NbAl (space group No. 194) by vdW-DF2 => volume 18.2 Å³ per atom
GaSn3C3N (space group No. 6) by r²SCAN => volume 14.9 Å³ per atom
Mo5RuPtAl (space group No. 25) by PET-OMat-S (machine-learned potential) => formation energy -0.18 eV per atom
ScGe2 (space group No. 63), (001) plane strained biaxially by +2% by r²SCAN => lowest optical phonon at the zone centre (negative if imaginary) 80.89 cm⁻¹
Ti2Ni3 (space group No. 12) by AM05 (remark: doubtful: it includes the strain energy of another functional's geometry) => formation energy -0.37 eV per atom
Ba2CrNbSO5 (space group No. 107) by LAK (remark: not the ground state) => largest spin moment on one atom 2.838 μB
MoCo2 (space group No. 71) by GGA-PBEsol => density of states within about 0.2 eV of the Fermi level 1.289 states/eV per atom, mean Fermi velocity 2.787 10⁵ m/s, spin polarisation near the Fermi level -31.90 %, largest spin moment on one atom 0.540 μB
Bi8PdRh3 (space group No. 12) by PET-MAD-S 1.6 (machine-learned potential) => formation energy -0.13 eV per atom
CaAl2As2 (space group No. 166) by GGA-PBEsol (remark: without LO-TO splitting) => highest zone-center phonon frequency 420 cm⁻¹
RbKNaRhH6 (space group No. 156) by HSE => shear modulus (Hill average) 9.08 GPa, Young's modulus (Hill average) 22.27 GPa, highest zone-centre vibration of the computed cell 1852 cm⁻¹, energy of mixing from K2NaRhH6 and Rb2NaRhH6 in the P-3m1 structure 1.568 meV/atom, Poisson's ratio (Hill average) 0.227, longitudinal speed of sound in a polycrystal 3.241 km/s
TiS3 (space group No. 63) by GFN1-xTB (tight binding) (remark: doubtful: it relaxed to a cell whose proportions differ from the given one's by over 8%) => calculated smallest direct gap 0.666 eV [measured: TiS3 (P21/m): band gap 1.3 eV]
Ag2CuSbSe4 (space group No. 121) by GGA-PBEsol => bulk modulus 60 GPa